Simulation summary

compound, case, functional, remark, EV-referenced ε(+4/+3) of bixbyite In2O3 [eV]
an O vacancy with added 2 H near the interface of amorphous Al2O3 on bixbyite In2O3(001), 0.1 Å into the amorphous Al2O3 from interface 1, HISS, one site in one model; one charge is only metastable; the passivant doesn't stay bonded at the defect; the defect moves or rebonds away from this site; includes a wider rearrangement of the stack; an unsure charge correction; the same calculation in HSE06 missed its lab check, 4.19